First-principles data

Q: What does LAK give for Bi(Sb) (site 2 of 2) in rhombohedral B5P2AsSb2 (space group R3m) (on 1 of 6 sublattice sites)?
A: The calculated largest energy gap near the Fermi level is 0.721 eV and the calculated E_LUMO − E_HOMO is 0.721 eV.